Computed values

VO2F (vanadium dioxyfluoride) (#176) by DFT (r2SCAN) -> D_calc 2.93 g cm⁻³, signed distance to the hull of all other phases (positive above) 11 meV/atom, cohesive energy 5.44 eV atom⁻¹
SnGa2ZnN4 (#82) by hybrid DFT (HSE06) -> calculated band gap 1.95 eV